First-principles data

| Compound | Symmetry | Case | Method | Result | experiment |
|---|---|---|---|---|---|
| tetragonal InBN₂ | P4̄m2, no. 115 | - | GW (G0W0@PBEsol) | theoretical band gap 1.4 eV | - |
| chalcopyrite ZnSnAs₂ | - | at 6 GPa | PBE | lattice constant a 5.761 Å; lattice constant c 11.58 Å; density 5.769 g/cm³; mean distance to the nearest neighbour 2.458 Å; shortest distance from Sn to its first shell of neighbours 2.590 Å; longest distance from Sn to its first shell of neighbours 2.590 Å | ZnSnAs2 (I-42d) at ambient pressure: density = 5.53 g/cm³ (298 K, pycnometry); ZnSnAs2 (tetragonal, I-42d) at ambient pressure: a = 5.852, c = 11.705 Å |